c-Zr3N4, interstitial Ni by the study of a defect (r2SCAN, against HSE06's band edges) → mid-gap defect formation energy in the most favourable chemical-potential limit 4.21 eV, energy to form the interstitial from its elemental reservoir at a mid-gap Fermi level 4.21 eV
Fe5Co2(10-10) slab (space group R-3m, #166) by DFT-r2SCAN → electron work function 4.14 eV
Y3Rh2In3(11-21) slab (space group P-62m, #189) by DFT-r2SCAN → specific surface energy 1.08 J/m^2
Ca2Pt6Ge (space group C2/m, #12) by DFT-r2SCAN → average energy of a set of vacancies 1.44 eV
Ti2Al(310) slab (space group I4/mcm, #140) by DFT-r2SCAN → electron work function 3.78 eV
LiNbN2 (space group Pnma, #62), neutral vacant N site, nitrogen chemical potential at its upper limit by DFT-r2SCAN → E_form 2.21 eV
Sc3Ir2In3 (space group P-62m) by DFT-r2SCAN → formation energy per atom -0.75 eV/atom
ScPd6Sn(101) slab (space group P4/mmm, #123) by DFT-r2SCAN → electron work function 4.18 eV
Sr8CaHg7S16 (space group P-1) by HSEsol → average volume per atom 25.8 Å³/atom
GaSiO3 (space group P-31m, #162) by DFT-r2SCAN → calculated energy gap 4.34 eV
perovskite Mn2CrSbO6 by r2SCAN+U+rVV10 → compression modulus 199 GPa
Pt2SnTe3 (space group P-3m1) by r2SCAN+rVV10 → shear modulus of elasticity 32 GPa, tensile modulus 81 GPa